{"formula": "hexagonal CuNi", "sg": "P6̄m2", "xc": "r²SCAN", "absolute value of eQV_zz/h at the copper nucleus [MHz]": 3.54, "highest Cu NQR frequency [MHz]": 1.77}
{"formula": "tetragonal Au₂InTm₂", "sg": "P4/mbm", "xc": "r²SCAN", "D(E_F) [per eV per atom]": 0.50}
{"formula": "CaIrSn5", "sg": "P4/mmm", "xc": "r²SCAN", "5d orbital population per Ir atom (occupied states)": 8.2, "mean energy of the filled iridium 5d states measured from the Fermi level [eV]": -3.14, "5s orbital population per Sn atom (occupied states)": 1.6, "mean energy of the filled tin 5s states measured from the Fermi level [eV]": -7.29, "5p orbital population per Sn atom (occupied states)": 2.6, "mean energy of the filled tin 5p states measured from the Fermi level [eV]": -3.50}
{"formula": "Cs2VI5", "sg": "Fmm2", "xc": "r2SCAN+U+rVV10", "calculated E_g (direct) [eV]": 1.07, "calculated electronic band gap E_g with SOC included [eV]": 0.99}
{"formula": "triclinic P₄S₁₃V₂", "sg": "P1̄", "xc": "r2SCAN+rVV10", "hole effective mass at 10° from the b axis [m0]": 3.6, "m_h at 19° to the (100) plane normal [m0]": 16}
{"formula": "tetragonal Au₄Ba₅Pd", "sg": "P4/mmm", "xc": "r²SCAN", "mean Ba Bader volume [Å3]": 27.1, "mean Pd Bader volume [Å3]": 32.8, "mean Au Bader volume [Å3]": 35.6}
{"formula": "tetragonal Co₈LaSi₅", "sg": "I4/mcm", "xc": "r²SCAN", "mean La Bader volume [Å3]": 19.0, "mean Co Bader volume [Å3]": 11.7, "mean Si Bader volume [Å3]": 12.5}
{"formula": "triclinic NiNp₃O₁₀", "sg": "P1̄", "xc": "r2SCAN+U", "shortest Np–O bond length [Å]": 1.81, "shortest Ni–O bond length [Å]": 1.99}